## SrTiO3 (perovskite, 8 f.u. cell, 3 Ba in place of Sr), one quasi-random cell, stress-free
HSE06 on r2SCAN+rVV10 geometries results
remark: not checked against measurements
ΔE vs. 0.625 SrTiO3 (perovskite) + 0.375 BaTiO3 (perovskite): 17.2 meV per formula unit